- cubic Ca$_2$PdAu (Fm-3m), (110)-oriented surface, 7.5 Å thick film: BEEF-vdW (remark: doubtful) DOS within ~0.2 eV of E$_F$ 0.450 states/eV per atom
- Pd3Te4 (R-3m), (10-11) surface, 10.5 Å film: PBEsol DOS within ~0.2 eV of E$_F$ 0.687 states/eV per atom
- MnFe2Al3, (101) film, about 8 Å thick ({310} on the underlying cubic axes), with In for the outermost Al: HSE06 DOS within ~0.2 eV of E$_F$ 0.261 states/eV per atom, spin polarization near E$_F$ 3.04 %, largest single-site spin moment (m$_{max}$) 3.820 μB
- Sc4AsSe4 (I4/m): HSE06 DOS within ~0.2 eV of E$_F$ 0.246 states/eV per atom
- cubic PbNbF$_6$ (Fm-3m): r2SCAN (remark: doubtful: a missing or small moment may come from starting with too little spin, or none) DOS within ~0.2 eV of E$_F$ 1.894 states/eV per atom
- cubic BaIrGe (P2$_1$3), (001)-oriented surface, 10.1 Å thick film: HSE06 DOS within ~0.2 eV of E$_F$ 0.358 states/eV per atom
- hexagonal TaAu$_5$ (P-62m): optB88-vdW DOS within ~0.2 eV of E$_F$ 0.382 states/eV per atom
- orthorhombic Pd$_3$CuZn (Cmcm), (010)-oriented surface, 8.3 Å thick film: PBEsol DOS within ~0.2 eV of E$_F$ 0.528 states/eV per atom